triclinic Al2Sn4O11 (P-1, #2) | SCAN+rVV10 | calculated electronic band gap 2.53 eV
hexagonal ZrTa2C (P6_3/mmc, #194) | HSE06 hybrid DFT | lowest zone-center optical phonon frequency (negative if imaginary) -100.9 cm⁻¹